DFT results

interstitial H in amorphous InGaZnO4 of low density (5.53 g/cm³), 168-atom sample no. 3, Fermi level at the conduction band minimum, against ½H2
functional: r²SCAN
remark: a learned potential made the glass; not checked against measurements
E_form (q = +1, most stable site): -1.19 eV
formation energy at the most stable site in charge state -1 (hydride only at charge -1): 0.69 eV

layered h-GaN (constrained flat) doped with 2.08 cat.% Mg and with O on 2.08% of the anion sites, no applied stress, one SQS realization with cell contents Ga₄₇MgN₄₇O
functional: r2SCAN+rVV10
Bader charge of Ga (average): 1.71 e
Bader charge of Mg (average): 1.72 e
Bader charge of N (average): -1.72 e
Bader charge of O (average): -1.44 e

amorphous In-Ga-Zn oxide (In:Ga:Zn = 10:1:1), O atom (bonded to 3 In and 1 Ga; 2.51 Å from the defect) at interstitial H (charge -1; as H on metal; nearest metals In at 1.9 Å, In at 2.0 Å, Ga at 2.8 Å, Ga at 3.0 Å and In at 3.1 Å)
functional: LAK on r2SCAN geometries
remark: such values missed their lab check; a learned potential made the glass; usually not the lowest form at this charge; the sign means little, as η is near 1
oxygen-17 quadrupolar coupling C_Q: 2.40 MHz

(110)-oriented germanium with hydrogen surface termination outside the reaction site, band of the Ge-H stretch of GeH bonded to three Ge (2 modes per cell) at the reacting site before the step H2S(g) → SH* + H* (at two bonded surface atoms (bare Ge and bare Ge)), cell covering 1.4 square nanometres
functional: r2SCAN+rVV10
lowest harmonic frequency in the band: 2020 cm^-1
ν̃_harm of the band's highest-wavenumber component: 2042 cm^-1

Xe–F bond in gas-phase XeF
functional: r2SCAN-D4//ωB97X-D3(BJ)
remark: not checked against measurements
dissociation energy at 0 K: 0.52 eV

180° domain wall of (010) orientation in Hf₀.₈₇₅Ce₀.₁₂₅O₂ in its polar orthorhombic Pca2_1 structure, tetragonal distortion pattern reversed across the wall, polar layers aligned, Pbca-like at the wall, single random configuration of 168 sites
functional: r2SCAN+rVV10
average hafnium bond length within a domain: 2.149 angstrom
average cerium bond length within a domain: 2.283 angstrom
d_mean(Hf) at the domain wall: 2.147 angstrom

H-terminated 4H-SiC(0001), reaction NH2(g) + H* → NH3(g) (abstraction by a radical) at a surface Si atom, calculated in a cell of 0.98 square nanometers
functional: rev-vdW-DF2//r2SCAN+rVV10
remark: r2SCAN+rVV10 missed its lab check on barriers
activation energy Ea measured from the adsorbed state: -0.07 eV
TS energy relative to isolated reactants: -0.22 eV
reverse activation energy relative to the adsorbed products: 0.95 eV
overall energy barrier including desorption (largest rise from any state to a subsequent one): 0.14 eV

gas-phase dissociative ionization e⁻ + Ga(NMe2)2 → Ga(NMe2)⁺ + NMe2 + 2 e⁻
functional: B2GP-PLYP-D3(BJ)//ωB97X-D3(BJ)
remark: not checked against measurements
thermochemical threshold at 0 K: 8.50 eV

a Si dangling bond (backed by two Si and one Ge) near the interface of SiO2 on Si0.5Ge0.5(001) strained to Si, 0.8 Å into the Si0.5Ge0.5 from interface 2, total charge 0, reaction: Si• + H2O → Si-OH + H
functional: r2SCAN + transition-state theory with a kT/h prefactor
remark: one path at one site in one model; the released atom ends up bonded, not free; not checked against measurements
log10 of the ZPE-corrected forward rate constant in s⁻¹ at 125 °C: 2.6
log10 of the ZPE-corrected forward rate constant in s⁻¹ at 400 °C: 7.1
common logarithm of the zero-point-corrected back-reaction rate in s⁻¹ at 125 °C: -6.6
common logarithm of the zero-point-corrected back-reaction rate in s⁻¹ at 400 °C: 1.6

Ag_3 cluster on the clean Ti-terminated TiN(111) surface, lowest-lying isomer found, unreacted with the support
functional: RPBE
remark: the same calculation in r2SCAN+rVV10 missed its lab check; the program warned about an electronic state; the slab's magnetism may be an artefact
energy released per atom when isolated adatoms aggregate into the cluster (positive if exothermic): 0.02 eV
detachment energy of one atom to an isolated adatom: 0.01 eV

polar orthorhombic (Pca21) HfO2 with Y on 12.5% of the cation sites and compensating vacancies on 3.12% of the O sites, with the dopants filling adjacent cation planes in turn, normal to the polar phase's c axis, stress-free, Hf28Y4O62 cell
functional: r2SCAN+rVV10
remark: a more distorted form of the stress-free polar phase is lower
Bader charge of Y (average): 2.24 e
Bader charge of Hf (average): 2.72 e
Bader charge of O (average): -1.37 e

wurtzite GaN with Zr on 18.8% of the cation sites and compensating vacancies on 6.25% of the cation sites, stress-free, one quasi-random Ga36Zr9N48 cell
functional: LDA
remark: not checked against measurements
static k value perpendicular to the c-axis at fixed strain: 11.80
ε33^S (static): 17.69

YCuPb (No. 186), structure optimized with r2SCAN
functional: LAK + Boltzmann transport with a constant relaxation time
remark: the same calculation in r2SCAN missed its lab check on Hall coefficients for a constant mean free path; the mean Hall coefficient's sign depends on the scattering that is assumed; so anisotropic that a polycrystal's value can lie far from the mean
ordinary Hall coefficient R0 at 295 K in a weak field parallel to a (negative for electron-like carriers): 48.6 ×10⁻¹⁰ m³/C
ordinary Hall resistivity per unit field ρH/B at 295 K for weak B along c (negative for electron-like conduction): 79.0 ×10⁻¹⁰ m³/C
ordinary Hall coefficient R0 in the weak-field limit at 295 K, averaged over directions (negative for electron-like carriers): 58.7 ×10⁻¹⁰ m³/C

(2,4-dimethylpentadienyl)(ethylcyclopentadienyl)ruthenium adsorbed on amorphous SiO2 with 4.1 Si-CH3 per nm², coverage 0.69 per nm², intact
functional: r2SCAN+rVV10
remark: one small patch, and a learned potential made the glass
minimum nonbonded Ru(ads)···H(surf) distance: 3.12 angstrom
largest Ru-C bond length change, adsorbed minus free molecule: 0.022 angstrom

bare Cu(111) slab, reaction Ru(tmm)(CO)3 → Ru(tmm)(CO)2* + CO* (Ru(tmm)(CO)3 = tricarbonyl(trimethylenemethane)ruthenium) at a full inhibitor layer of ethanol (bound by EtOH → C2H5O* + ½ H2; 4.7 per nm²), less one molecule per cell,, 1.48 nm² periodic slab, gas held at 10 Pa
functional: transition-state theory on optB88-vdW//r2SCAN+rVV10
remark: not checked against measurements; from a constrained structure, not a true saddle; the inhibitors move aside, over an unknown barrier; the product can fall back, so it assumes a further step that takes 1 s; the top may be a constrained point on the way into the layer; with estimated vibrations
base-10 logarithm of the per-site net rate in s⁻¹ at 150 °C, assuming no competing reactions: -10.5
base-10 logarithm of the per-site net rate in s⁻¹ at 250 °C, assuming no competing reactions: -11.0
base-10 logarithm of the per-site net rate in s⁻¹ at 350 °C, assuming no competing reactions: -11.3

H₃PO₄-mediated Si–O bond hydrolysis in Si(OSiH₃)₂(OCH₃)–OSiH₃ (SiO₂ cluster model) in water, 3 additional explicit water molecules, 1 M etchant, associative mechanism
functional: ωB97M-V/SMD//B3LYP-D4
remark: this method missed its lab check
electronic energy of INT3 (adduct) relative to the separated reactants: -10.8 kJ mol⁻¹
electronic energy of the fourth transition state relative to the separated reactants (Si-O breaks and 3 H transfers): 29.2 kJ/mol
electronic energy of the post-reactive complex measured from the reactants at infinite separation: -24.9 kJ mol⁻¹

wurtzite AlN (P63mc), interstitial Pd, in the lowest form on its migration path
functional: r²SCAN
remark: not checked against measurements
relaxation volume in charge state 0: 17.3 Å^3

platinum (Pt) (No. 225), neutral Pt vacancy (Vac_Pt)
functional: r2SCAN+rVV10 on rescaled r2SCAN geometries
remark: not checked against measurements; run without spin, though r2SCAN would give the crystal moments
formation enthalpy: 0.74 eV
measured: Pt (fcc, Fm-3m): vacancy formation energy = 1.51 eV (monovacancy, quenching)

SiCl2 adsorbed on bare anatase TiO2(101), coverage 0.86 per nm², intact
functional: r2SCAN+rVV10
remark: the gap nearly closes, so it's sensitive to the cell and method
adsorbate charge state from Bader charge analysis (net charge, electron gain negative): 1.65 e
adsorbate-induced shift of the vacuum level: -0.43 eV

isolated neutral He–La atom pair, lowest electronic state found, unrestricted calculation
functional: scalar-relativistic CCSD(T)
remark: unlike r2SCAN's
net number of unpaired spins at a separation of 2.4 Å: 1
net number of unpaired spins at a separation of 2.6 Å: 1
net number of unpaired spins at a separation of 2.8 Å: 1
net number of unpaired spins at a separation of 3 Å: 1
net number of unpaired spins at a separation of 3.25 Å: 1

amorphous indium gallium oxide with an atomic In:Ga ratio of 1:2, O atom (neighbours Ga at 1.82 Å (which has 3 O), Ga at 1.92 Å (4 O), In at 2.11 Å (6 O); 3.21 Å from the defect) at an O vacancy (charge +1; the missing O was bonded to 3 Ga; nearest metals Ga at 2.0 Å, Ga at 2.1 Å, Ga at 2.4 Å, Ga at 2.8 Å and Ga at 3.3 Å)
functional: r²SCAN
remark: a learned potential made the glass; this form is never the stable one in HSE06
s-projected atomic spin population (PAW sphere): 0.003 electrons
spin-up minus spin-down p occupancy of the atom's PAW sphere: 0.041 electrons

V_O with H and F added, near the amorphous Al₂O₃/amorphous InGaZn₄O₇ interface, 0.1 angstroms inside the Al₂O₃ (amorphous) from interface 1
functional: HISS
remark: one site in one model; not checked against measurements
binding energy (positive if bound) relative to a free H atom and a free F atom (Fermi level at the CBM of amorphous InGaZn4O7): 8.74 eV

Ru(0001) with one hcp-bound O atom per four top-layer Ru atoms (2×2 periodicity), Cl atom (in Cl3Ti; bonded to Ti) of the adsorbed product of the step TiCl4 → TiCl3* + Cl*, adsorption density 0.99 nm⁻²
functional: r2SCAN on r2SCAN+rVV10 geometries
remark: the product may have lower forms
atoms-in-molecules (AIM) charge on Cl in the ground state: -0.56 e
Q_Bader of Cl (final state, incl. core-hole charge): 0.04 e
screening electrons gained by the adsorbate with the core hole (Bader count, which overstates charge transfer): 0.75

amorphous Ta₂O₅ with 4.7×10¹⁴ OH/cm², reaction O-H* + Ru(EtCp)2 → O-Ru(EtCp)* + EtCpH (Ru(EtCp)2 = bis(ethylcyclopentadienyl)ruthenium) at a full inhibitor layer of (dimethylamino)trimethylsilane (bound by SiMe3(NMe2) + H* → SiC3H9* + C2H7N; 3.9 per nm²), less one molecule per cell,, 1.27 nm² periodic slab, gas held at 10 Pa
functional: transition-state theory on r2SCAN+rVV10
remark: not checked against measurements; one patch of a glass that a learned potential made; the slab has a lower form; with estimated vibrations
log10(k_−1/s⁻¹) for the reverse step at 250 °C: 6.6
activation energy from the local Arrhenius slope for gaseous product desorption at 250 °C: 0.71 eV
log10 of the frequency factor for desorption of the gaseous product in s⁻¹ at 250 °C: 19.6
decadic logarithm of the rate constant for release of the gaseous product from the surface in s⁻¹ at 250 °C: 12.8
log10 of the reaction probability at 250 °C: -24.8